{"formula": "amorphous InGaZnO4 (a-InGaZnO4)", "case": "O atom (bonded to 1 In and 3 Ga; 2.63 Å from the defect) (the lower in coupling of 2 such) at interstitial H (charge +1; as a hydroxyl; nearest metals Ga at 2.3 Å, In at 2.6 Å, Ga at 2.6 Å, Zn at 2.7 Å and Ga at 2.9 Å)", "xc": "HSE06 on r²SCAN geometries", "remark": "such values missed their lab check; a learned potential made the glass; the sign means little, as η is near 1", "quadrupole coupling C_Q of ¹⁷O [MHz]": -3.10}
{"formula": "clean (0001) facet of Ru", "case": "reaction Hf(NO3)4 → HfN4O12* (with its ring open) at a full inhibitor layer of aniline (bound by aniline → C6H6N* + ½ H2; 1.9 per nm²), less one molecule per cell,, 1.57 nm² cell, gas at 10 Pa", "xc": "transition-state theory on optB88-vdW//r²SCAN+rVV10", "remark": "not checked against measurements; from a constrained structure, not a true saddle; with estimated vibrations", "log10 of the reaction probability per collision (250 °C)": 0.0}